Computed values

At the PET-OMat-S+D3(BJ) (machine-learned potential) level, AgMnAlTe3 (Cm) (remark: not the ground state) shows a shear modulus (Hill average) of 12.37 GPa, a Young's modulus (Hill average) of 34.12 GPa, a Poisson's ratio (Hill average) of 0.379, a longitudinal speed of sound in a polycrystal of 3.468 km/s, a transverse speed of sound in a polycrystal of 1.532 km/s and an elastic Debye temperature of 165.6 K. At the PET-OMat-S (machine-learned potential) level, Cu3Co4Ge2 (P-3m1) shows a shear modulus (Hill average) of 52.60 GPa, a Young's modulus (Hill average) of 142.9 GPa, an elastic constant C11 of 279.3 GPa, an elastic constant C12 of 130.4 GPa, an elastic constant C13 of 99.84 GPa and an elastic constant C33 of 296.8 GPa. According to MACE-MPA-0 (machine-learned potential), Cd4S2SeTe (Cm) has a shear modulus (Hill average) of 13.95 GPa, a Young's modulus (Hill average) of 37.67 GPa, a Poisson's ratio (Hill average) of 0.351, a longitudinal speed of sound in a polycrystal of 3.468 km/s, a transverse speed of sound in a polycrystal of 1.663 km/s and an elastic Debye temperature of 179.9 K. According to PET-OMAD-S (machine-learned potential), Sr2Sn4Sb3As (Cm) has a shear modulus (Hill average) of 25.54 GPa, a Young's modulus (Hill average) of 62.92 GPa, a highest zone-centre vibration of the computed cell of 159.0 cm⁻¹, an energy of mixing from SrSn2Sb2 and SrSn2As2 in the R-3m structure of 7.630 meV/atom, a Poisson's ratio (Hill average) of 0.232 and a longitudinal speed of sound in a polycrystal of 3.502 km/s. According to MACE-MPA-0 (machine-learned potential), Pt2AuZn3 (P4/mmm) has a shear modulus (Hill average) of 45.62 GPa, a Young's modulus (Hill average) of 124.0 GPa, an elastic constant C11 of 216.1 GPa, an elastic constant C12 of 103.9 GPa, an elastic constant C13 of 127.5 GPa and an elastic constant C33 of 175.1 GPa. At the SevenNet-l3i5 (machine-learned potential) level, CsIrSe2 (P-3m1) shows a shear modulus (Hill average) of 22.99 GPa, a Young's modulus (Hill average) of 60.46 GPa, an elastic constant C11 of 86.32 GPa, an elastic constant C12 of 33.86 GPa, an elastic constant C13 of 37.46 GPa and an elastic constant C33 of 101.0 GPa. According to LDA, Cs2AsF5 (I4mm) has a shear modulus (Hill average) of 7.89 GPa, a Young's modulus (Hill average) of 21.18 GPa, an elastic constant C11 of 31.13 GPa, an elastic constant C12 of 15.51 GPa and an elastic constant C13 of 18.68 GPa. At the GGA-PBEsol level, HfTi2Mg (P4/mmm) shows a shear modulus (Hill average) of 48.69 GPa, a Young's modulus (Hill average) of 124.4 GPa, an elastic constant C11 of 143.9 GPa, an elastic constant C12 of 68.27 GPa, an elastic constant C13 of 67.68 GPa and an elastic constant C33 of 141.4 GPa.